Computed values

crystal; symmetry; case; method; remark; result
monoclinic CoIn₂Na₃O₆; C2/m, monoclinic; (010) surface plane, 14.1 Å slab; PBEsol+U; doubtful: it includes the strain energy of another functional's geometry; surface energy 1.40 J/m2
cubic Pb₃SnCs₄Cl₁₂; Im-3m, cubic; -; MACE-MPA-0 (machine-learned potential); -; formation energy -1.63 eV/atom
monoclinic Cd₄S₂SeTe; Cm, monoclinic; (010) surface plane, 6.4 Å slab; DFT-PBEsol; -; electron affinity 3.98 eV
Ru2Rh3CoAl6; Pmmm; Fe substituting for Rh (8-fold site), 16.7% Fe; DFT-PBE; -; "density of states within about 0.4 eV of the Fermi level 0.416 states/eV per atom; spin polarisation near the Fermi level -29.19 %; net spin moment of the cell 1.867 μB; largest spin moment on one atom 1.673 μB"
tetragonal TaAlBiLiO₆; P4mm, tetragonal; -; MACE-MPA-0+D3(BJ) (machine-learned potential); -; volume 11.9 Å³/atom
hexagonal Nb₂GaC (niobium gallium carbide); P6₃/mmc, hexagonal; -; DFT-PBE; doubtful: it includes the strain energy of another functional's geometry; formation energy -0.57 eV/atom
Bi₃SbS₃Te₃; -; neutral vacant S site (VS) (next to 4 Bi and 2 Sb) in a sheet, 20-atom simulation cell, with respect to the elemental phases; DFT-PBE; -; formation energy 1.56 eV
monoclinic Ag₃KSe₂; C2/m, monoclinic; (100) surface plane, 22.6 Å slab; DFT-PBE; -; surface energy 0.42 J/m2